Experiment gives Tl3AsSe3 (R3m) a band gap of 1.3 eV. We ran HSE06 on Tl3AsSe3 [R3m] and found that its calculated direct gap Eg^dir is 1.02 eV.
When AuScS2 [R-3m] is calculated with HSE06, the calculated direct gap Eg^dir is 3.00 eV.
When Cs3MgF5 [I4/mcm] is calculated with HSE06, the calculated direct gap Eg^dir is 7.06 eV.
We ran HSE06 on BaCoO2 [P3121] and found that its calculated direct gap Eg^dir is 2.80 eV, its crystal density is 5.66 g/cm^3 and its energy relative to the most stable decomposition products is -11 meV atom⁻¹.